Calculated properties

- gas-phase dissociative ionization e⁻ + GaMe2(NMe3) → GaMe2⁺ + NMe3 + 2 e⁻: r2SCAN-D4//ωB97X-D3(BJ) (remark: not checked against measurements) thermochemical threshold energy at 0 K 6.78 eV